DFT results

Compound  Symmetry  Case  Theory  Remark  Result
bixbyite indium(III) oxide  Ia-3  indium–oxygen divacancy (VIn–VO), charge 0, spin 1/2, on the In site with 6 O at a mean 2.19 Å, about C1 symmetry, nucleus: In with 6 O at 2.11 to 2.22 Å, 4.66 Å from the atom with the most spin  HSE06  this charge is never the stable one  ¹¹⁵In nuclear quadrupole coupling constant 187 MHz; quadrupole asymmetry parameter 0.78; net spin within the atom's Voronoi cell 0.000 electrons
InGaZnO4  P2/m  vacancy of In next to a vacancy of O, Ga and Zn ordered in rows, charge 0, spin 1/2, on the In site with 6 O at a mean 2.19 Å and the O site with 3 In and 1 Zn at a mean 2.12 Å, about Cs symmetry, nucleus: In with 6 O at 2.15 to 2.21 Å, 3.82 Å from the atom with the most spin  r2SCAN on HSE06 geometries  -  ¹¹⁵In nuclear quadrupole coupling constant 138 MHz; net spin within the atom's Voronoi cell 0.000 electrons